Task: estimate the r2SCAN result for an ordered substitutional alloy with Be occupying 1/8 of the Al sites in aluminum nitride AlN in P6$_{3}$mc, no. 186 (B4 parent lattice, cell formula Al$_{7}$BeN$_{8}$, cell symmetry P3m1, total charge 0).
Answer: average cell edge a reduced to the host unit cell 3.089 Å, mean cell parameter c, normalised to the host cell 4.970 Å and magnetic moment on the Be atom 0.01 μ_B

Q: What does RPBE give for an ordered substitutional alloy with Co occupying 1/8 of the Ti sites in titanium nitride TiN in Fm$\bar{3}$m, no. 225 (neutral Ti7CoN8 cell of symmetry Fm-3m)?
A: The average cell edge a reduced to the host unit cell is 4.268 Å.

Q: What does r2SCAN give for an ordered substitutional alloy with Ge occupying 1/16 of the Mo sites in Mo in Im$\bar{3}$m, no. 229 (Mo$_{15}$Ge cell in Pm-3m, no net charge)?
A: The average cell edge a reduced to the host unit cell is 3.145 Å.

Q: What does RPBE give for an ordered substitutional alloy with Sc occupying 1/16 of the W sites in W in Im$\bar{3}$m, no. 229 (W$_{15}$Sc cell in Pm-3m, no net charge)?
A: The average cell edge a reduced to the host unit cell is 3.205 Å.